crystal & space group & system & method & result \\
\hline
AcCu$_3$ & Pnma, no. 62 & - & r2SCAN+rVV10 & shear modulus 26 GPa; Young's modulus 71 GPa \\
Mg21Ta10N30 & P-1 & - & r2SCAN & shear modulus 139 GPa; Young's modulus 330 GPa \\
Li$_{12}$Ge$_2$S$_5$ & R$\bar{3}$m, no. 166 & - & HSE06 with spin-orbit coupling & share of Rashba's pattern in the conduction edge's spins in HSE06 0.00 %; valley splitting of the valence edge in HSE06 0.000 meV; excess of the least direct gap over the band gap with spin-orbit coupling in HSE06 0.37 eV \\
Ni$_5$Zn$_6$Ga$_2$ & I$\bar{4}$3m, no. 217 & - & r2SCAN & volume 12.3 Å³ per atom \\
Ac$_3$AlO$_6$ & Cmc2$_1$, no. 36 & - & HSE06 & theoretical band gap 5.18 eV \\
Cu$_2$GaS$_3$ & Cc, no. 9 & - & r2SCAN & formation energy -0.57 eV per atom \\
Li3B3Te2O12 & Ia-3d & - & r2SCAN & electronic permittivity by r2SCAN 3.54 \\
AlSb & P63mc & (10-10) surface & r2SCAN & surface energy 0.73 J/m² \\